tetragonal Y2TiNbGe2 (No. 115); DFT-HSE06; mean density of states in a window of roughly ±0.2 eV centred on EF 0.433 states/eV per atom; spin polarisation of the electronic states near the Fermi level 44.38 %; Hill-averaged shear modulus GH 62.51 GPa; modulus of elasticity (Hill average) 155.8 GPa; C11 169.9 GPa; C12 94.69 GPa
CsNa2As (Fm-3m); DFT-HSE06; density 3.657 g/cm3; average distance from each atom to its closest neighbor 3.345 Å; lattice parameter a 7.725 Å; ⟨d⟩ from the Na site to its 8 NNs 3.345 Å
tetragonal ZrV2B2 (No. 139); SevenNet-0 (machine-learned potential); V/N 12 Å³ per atom
LaLuV2O8 (I-4m2), on the lattice of LuInV2O8; DFT-r2SCAN (remark: without LO-TO splitting); highest-frequency Γ mode without LO–TO splitting 1010 cm⁻¹
tetragonal Rb2Mg2AsSb (No. 99); MS2; calculated E_gap 1.4 eV
tetragonal Si3GeSn2 (No. 119), biaxially strained by +3% in the (001) plane; DFT (LDA); E(ε) − E(0) 15.16 meV atom⁻¹; half-trace of the in-plane stress tensor (compression negative) 3.119 GPa
tetragonal CsK2PO4 (No. 121), at 5 GPa; r²SCAN+D3(BJ)-ATM+SOC; calculated E_gap 5.2 eV
orthorhombic In3AlP3As (No. 38), biaxially strained by -1.2% in the (010) plane; DFT-PBEsol; lowest optical-branch frequency at the BZ center (negative for an imaginary mode) 47.57 cm⁻¹
orthorhombic ordered Mg0.5Hg0.5Te (No. 31), at 4 GPa; DFT-PBEsol (remark: doubtful: two programs disagree under PBEsol); calculated minimum direct band gap 0.855 eV
monoclinic AgCuGa2Te2S2 (No. 5); DFT-r2SCAN; average nearest-neighbor distance around Te (CN = 4) 2.660 Å; average nearest-neighbor distance around S (CN = 4) 2.372 Å
tetragonal AgNi2Ga (No. 123); DFT-r2SCAN; lattice parameter a 3.844 Å; c 3.466 Å; density 9.564 g/cm3; average distance from each atom to its closest neighbor 2.588 Å; average nearest-neighbor distance around Ag (CN = 12) 2.631 Å
rhombohedral MnCo2Sn4 (No. 166); DFT-PBEsol; C33 226.7 GPa; C44 64.59 GPa; Poisson's ratio (Voigt–Reuss–Hill average) 0.327; longitudinal sound velocity vl (polycrystalline) 4.629 km s⁻¹; transverse wave speed cT in a polycrystalline solid 2.348 km s⁻¹; θD from the mean sound velocity 307.1 K
orthorhombic MoNi (No. 51), shear strain of +4.5% between the [001] and [100] directions; PET-MAD-S 1.6 (machine-learned potential) (remark: without LO-TO splitting); highest-frequency Γ mode without LO–TO splitting 270 cm⁻¹
Ta4MoPd (P4/mmm); EAM (force field); bulk modulus 195 GPa
cubic Ni2AuAg (No. 225), lattice parameters set to Ni2AuSn values; LAK; total magnetic moment per atom 0.3 Bohr magnetons per atom
orthorhombic TiMnIrNi (No. 47); DFT (LDA) (remark: not the ground state); total magnetic moment per atom 0.8 Bohr magnetons per atom